Within r2SCAN, Th2USb2As3 (P4/nmm) is found to have a largest atomic moment of 2.35 μB and a size of the spin polarisation at Fermi level of 33 %.

TiVNi₂Ga₂ (P6₃/mmc, no. 194) was studied in PBE, where its largest atomic moment equals 1.12 μB, its magnetisation equals 0.00 T, its size of the spin polarisation at Fermi level equals 0.0 % and its lead of parallel spins over the best other order equals -8 meV per magnetic atom.